Computed values

With r²SCAN, we obtain for Sc4GaN5 (C2/m) (+2% biaxial strain in the (100) plane) a calculated band gap of 0.8 eV.
With GGA-PBEsol, we obtain for Ba10InAl10Bi (#25) a density of states N(E) averaged over approximately EF ± 0.4 eV of 0.533 states/eV per atom.
With r²SCAN+SOC, we obtain for Zr5CuPb3 (#193) (under 2 GPa pressure) a calculated band gap of 0.0 eV.
With GGA-PBEsol, we obtain for Fe2Pt3Ni3 (#99) (biaxially strained by -1% in the (001) plane) a density of states N(E) averaged over approximately EF ± 0.2 eV of 0.929 states/eV per atom, a spin polarization near EF of -55.04 %, a maximum site-projected spin moment of 3.011 μ_B, an elastic strain energy of 2.443 meV atom⁻¹ and a ⟨σ∥⟩ (tension positive) of -2.987 GPa.
With GGA-PBEsol, we obtain for WMo3 (P2/m) (-3% biaxial strain in the (001) plane) a density of states N(E) averaged over approximately EF ± 0.2 eV of 0.589 states/eV per atom, an elastic strain energy of 43.94 meV atom⁻¹ and a ⟨σ∥⟩ (tension positive) of -15.21 GPa.
Calculations on CoNiO2 (R-3m) (+1.5% uniaxial strain along [0001], other dimensions held) with LDA yield a calculated band gap of 0.0 eV.
With r²SCAN, we obtain for LaNdFeO4 (#107) a net magnetization of 1.0 μ_B/atom.
With MACE-MPA-0 (machine-learned potential), we obtain for HfMoN2 (#156) (remark: without LO-TO splitting) a top zone-centre optical mode of 487 cm^-1.
With GGA-PBEsol, we obtain for MnFe3Ni12 (#123) (biaxially strained by +0.8% in the (001) plane) a strain along the (001) plane normal of -0.886 %.
With LDA, we obtain for ZrSn2GeSi2N8 (#6) (uniaxial [001] strain of -4.5%, laterally clamped) an elastic strain energy of 11.24 meV atom⁻¹ and a uniaxial stress σ (positive in tension) of -5.096 GPa.
With r²SCAN, we obtain for Ge3TiO8 (#12) (fixed Ge3SiO8 cell) a directionally averaged hole effective mass (harmonic mean) of 1.359 m₀.
Calculations on rocksalt TiC (#225) (under 4 GPa pressure) with GGA-PBEsol yield a density of states N(E) averaged over approximately EF ± 0.2 eV of 0.149 states/eV per atom.